Calculations on the band of the Si-O stretch of O bonded to Si and Zr (one mode per cell) at the reacting site before the step Zr-O-H* + HfCl4 → Zr-O-HfCl3* + HCl (earlier: ZrCl4 binds at O-H and loses Cl as HCl, then H2O replaces the grafted group's Cl with OH, releasing HCl (three times)) on α-cristobalite SiO2(101) with 4.9 single silanols per nm² (1.6 nm² cell) with r2SCAN+rVV10 (remark: not checked against measurements) yield an out-of-plane IR intensity per cell of 580 km/mol.